Formula, Case, Functional, Remark, Result
6-cation-layer rutile (P42/mnm) TiO2(100) slab in vacuum, "2×2 supercell, on each face 1 × (3 O → 2 N) per 54 Å²", r2SCAN+rVV10, not checked against measurements, percentage change from bulk in the separation of cation layers 1 and 2 (labelled from the surface whose vacuum level is higher) 0.2 %; percentage change from bulk in the separation of cation layers 2 and 3 (labelled from the surface whose vacuum level is higher) 2.0 %; percentage change from bulk in the separation of cation layers 3 and 4 (labelled from the surface whose vacuum level is higher) 0.0 %; percentage change from bulk in the separation of cation layers 4 and 5 (labelled from the surface whose vacuum level is higher) 1.7 %; percentage change from bulk in the separation of cation layers 5 and 6 (labelled from the surface whose vacuum level is higher) 0.2 %
"freestanding (010)-oriented HfO2 thin film 6 cation layers thick, cut from the ferroelectric orthorhombic Pca2_1 phase", "polar c axis, coverage of 2 HF per 26 Å² on each face", r2SCAN+rVV10, not checked against measurements, "relative change in interlayer spacing from the bulk value for cation layers 1 and 2 (layer 1 at the surface, mean of the two faces) -1.2 %; relative change in interlayer spacing from the bulk value for cation layers 3 and 4 (layer 1 at the surface, mean of the two faces) -0.2 %"
free-standing (0001) film of 8 cation layers cut from hexagonal (P-3m1) La2O3, "orientation given in the axes of a 3.9 × 3.9 × 6.1 Å cell, both faces clean", r2SCAN+rVV10, this method missed its lab check, "relative change in interlayer spacing from the bulk value for cation layers 1 and 2 (layer 1 at the surface, mean of the two faces) 0.2 %; relative change in interlayer spacing from the bulk value for cation layers 2 and 3 (layer 1 at the surface, mean of the two faces) 0.1 %; relative change in interlayer spacing from the bulk value for cation layers 3 and 4 (layer 1 at the surface, mean of the two faces) 0.1 %; relative change in interlayer spacing from the bulk value for cation layers 4 and 5 (layer 1 at the surface, mean of the two faces) 0.0 %"